{"compound": "Ge2SeTe", "space_group": "Pmc21", "system": "sheet, 2 layers", "method": "r2SCAN+rVV10", "remark": "doubtful: the cells may differ in a second way, such as a distortion that only some of them made, so their differences needn't come from the stated change", "electron affinity [eV]": 3.61}
{"compound": "marcasite iron disulfide", "system": "(010) face, film 5.4 angstroms in thickness", "method": "HSE06", "remark": "doubtful", "ionization potential [eV]": 6.13}
{"compound": "Al2NP", "space_group": "R-3m", "system": "Ge substituting for P, 1 in 7", "method": "PBE", "substitution energy [eV]": 1.01}
{"compound": "ordered Ge0.75Si0.25", "space_group": "P3m1", "system": "(11-20) face, H-passivated thin film, t = 8.0 Å", "method": "HSE06", "electron affinity [eV]": 3.08}